Na2ZnH4 [Fddd] | DFT (PBE) | net magnetic moment μ: 0.0 Bohr magnetons per atom
Ba2 Cs1 F6 K1 [P2<sub>1</sub>/m, #11] | r2SCAN meta-GGA | ΔH<sub>f</sub>: -3.6 eV per atom